First-principles data

With VASP (PBEsol, Makov-Payne), we obtain for HfO₂:Ti,Sr with a 3-fold VO beside both dopants (Δμ(O) = −1 eV) (remark: Fermi level 2 eV below the conduction edge) a formation energy of 1.92 eV.